Calculated properties

Formula & System & Theory & Remark & Apparent activation barrier, referenced to the gas-phase reactant [eV] \\
\hline
the reaction HCOOH* → COOH* + H* on Ru(0001) precovered with 1.9 (EtCp) per nm² & 1.59 nm² cell & r²SCAN+rVV10//rev-vdW-DF2 & the same calculation in rev-vdW-DF2 missed its lab check on clean surfaces' barriers; any barrier to entering the layer is left out & -0.77 \\